We ran r2SCAN on K₂Hg₅Se₆ (potassium mercury selenide) [P4̄m2] and found that its formation energy is -0.46 eV/atom.